Compound & Space group & Functional & Formation enthalpy [eV/atom] \\
\hline
TiRhAs & Pnma & r2SCAN meta-GGA & -0.96 \\
Cu2TcI6 & P21/c & r2SCAN meta-GGA & -0.21 \\
Hg4Se3S & Pmn21 & r2SCAN+rVV10 & -0.22 \\
LaMnN2 & Pmmn & r2SCAN meta-GGA & -1.11 \\